DFT results

Within r²SCAN, YScCu2O2TeSe in #44 is found to have a volume per atom of 16.8 Å3/atom. intermetallic TiTa5Pt2 in #115 was studied in PET-OMat-S (machine-learned potential), where its volume per atom equals 17.2 Å3/atom. Within r²SCAN, the hafnium zirconium carbide Hf3Zr2C5 in #139 is found to have a volume per atom of 12.7 Å3/atom. intermetallic Y5RhPd4 in #123 was studied in PET-OMAD-S (machine-learned potential), where its volume per atom equals 20.5 Å3/atom. La2VAsO8 in I-4m2 was studied in r²SCAN, where its volume per atom equals 15.1 Å3/atom. Within SevenNet-0 (machine-learned potential), the yttrium manganese iron germanide Y2Mn3FeGe4 in #21 is found to have a volume per atom of 16.8 Å3/atom. Within PET-MAD-S 1.6 (machine-learned potential), K2PtSb2 in Cmcm is found to have a volume per atom of 32.8 Å3/atom. Within r²SCAN, Fe4Pt3Ni in P4/mmm is found to have a volume per atom of 13.3 Å3/atom. Within r²SCAN, ZrRhSb in F-43m is found to have a volume per atom of 20.8 Å3/atom. Within PBEsol, the zirconium titanium oxide ZrTiO4 in #8 is found to have a volume per atom of 13.3 Å3/atom. Within r²SCAN, intermetallic Ag4Al3 in #166 is found to have a volume per atom of 16.7 Å3/atom. Within PBEsol, Sc6Mn3Al2GaC3 in C2/m is found to have a volume per atom of 14.8 Å3/atom. intermetallic FeNi6Al in #123 was studied in PBEsol, where its volume per atom equals 10.7 Å3/atom. Within PET-MAD-S 1.6 (machine-learned potential), intermetallic AlCu3 in #59 is found to have a volume per atom of 12.0 Å3/atom. Within PBEsol, intermetallic Ag4Ga3 in #8 is found to have a volume per atom of 16.6 Å3/atom. Within SevenNet-0+D3(BJ) (machine-learned potential), the molybdenum zinc nitride Mo3Zn2N in #213 is found to have a volume per atom of 12.8 Å3/atom.